{"compound": "Al₂AgAu₂Mg(112̄0) slab", "space_group": "P3̄m1", "system": "t_film = 9.0 Å", "method": "r²SCAN", "surface energy per unit area [J m-2]": 0.99}
{"compound": "GaFeSc₄", "space_group": "C2/c", "method": "HSE06", "DOS near EF (about ±0.4 eV) [states/eV per atom]": 0.662}
{"compound": "AlAgTe₂", "space_group": "I4̄2d", "system": "titanium atom occupying an aluminum lattice site (Ti_Al), with 25% titanium", "method": "rVV10", "calculated E_gap (HOMO-LUMO) [eV]": 0.000}
{"compound": "In₂Au₂La(100) slab", "space_group": "I4/mmm", "system": "t_film = 8.7 Å", "method": "r²SCAN", "E_vac − EF [eV]": 4.06}
{"compound": "B₄NP₂As(010) slab", "space_group": "Cm", "system": "t_film = 4.6 Å", "method": "r²SCAN", "surface energy per unit area [J m-2]": 1.07}
{"compound": "Mg3Y3RhPd2", "space_group": "P-62m", "method": "r2SCAN+D3(BJ)-ATM", "enthalpy of formation [eV per atom]": -0.68}
{"compound": "BaCaCdAs2", "space_group": "Cmc21", "system": "(110) surface, 8.6 Å film", "method": "r²SCAN", "calculated band gap Eg [eV]": 1.12}
{"compound": "LaY2ScP4", "space_group": "P2/m", "system": "neutral Sc vacancy, 32-atom cell, from the pure elements", "method": "r²SCAN", "E_f [eV]": 6.94}